Calculated properties

Within DFT (PBEsol), Y replacing Am in AmSb (R-3m, rhombohedral) (on 1 of 14 sublattice sites) is found to have a spin polarisation of the electronic states near the Fermi level of 6.72 %, a total spin magnetic moment of the cell of 6.309 μ_B and a highest spin moment of any atom of 6.217 μ_B. Within r2SCAN+rVV10, Fe replacing Ru in RuI3 (P63/mcm, hexagonal) (on 1 of 6 sublattice sites) is found to have a spin polarisation of the electronic states near the Fermi level of 19.12 %, a total spin magnetic moment of the cell of 2.026 μ_B and a highest spin moment of any atom of 3.743 μ_B. Within hybrid DFT (HSE06), Hf replacing Ta in Pd6VTa (P4/mmm, tetragonal) (on 1 of 4 sublattice sites) (remark: doubtful: the average over energy may be far from the value at the Fermi level itself, and can even change the other way) is found to have a spin polarisation of the electronic states near the Fermi level of 46.09 %. Cu replacing Mn (site 3 of 3) in RhMn3La2P4 (P-4m2, tetragonal) (on 1 of 9 sublattice sites) was studied in optB88-vdW (remark: doubtful: the result may owe much to the strain of another method's geometry), where its spin polarisation of the electronic states near the Fermi level equals -9.04 % and its highest spin moment of any atom equals 1.974 μ_B. Co replacing Pd (site 1 of 5) in Pd12Hf3Mg (P4/mmm, tetragonal) (on 1 of 24 sublattice sites) was studied in DFT (PBEsol), where its spin polarisation of the electronic states near the Fermi level equals -42.45 %, its total spin magnetic moment of the cell equals 2.531 μ_B and its highest spin moment of any atom equals 1.871 μ_B. A two-dimensional crystal of CoSeBr (Pmmn, orthorhombic) (2 monolayers) was studied in r2SCAN+rVV10 (remark: doubtful), where its spin polarisation of the electronic states near the Fermi level equals 35.55 %. Within DFT (r2SCAN), As replacing S in NpOS (P4/nmm, tetragonal) (on 1 of 8 sublattice sites) (remark: doubtful) is found to have a spin polarisation of the electronic states near the Fermi level of 89.42 %. Co at a substitutional site in fcc Ir (Fm-3m, cubic) (x_Co = 3.7%) was studied in optB88-vdW, where its spin polarisation of the electronic states near the Fermi level equals 0.86 %.